free-standing HfO2 slab (parent phase: tetragonal P42/nmc, orientation: (110), cation layers: 8), indexing cell: 3.6 × 3.6 × 5.2 Å, adsorbates: none by LDA on r²SCAN+rVV10 geometries (remark: not checked against measurements; it may have no barrier to the lower form; only metastable) → magnitude of the vacuum-level step across the film 0.06 eV
freestanding Hf0.5Zr0.5O2 membrane with (011) faces and 8 cation layers, derived from the centrosymmetric Pbcn polymorph, indexing cell: 4.9 × 5.7 × 5.2 Å, cation order: alternating Hf/Zr planes, H2O coverage: 2 per 38 Å² cell on each face by r²SCAN+rVV10 (remark: not checked against measurements; it may have no barrier to the lower form; sensitive to the arrangement of H; only metastable) → magnitude of the vacuum-level step across the film 0.12 eV, shift in bulk-based ionization potential from the bare-slab value (averaged over both surfaces) -0.58 eV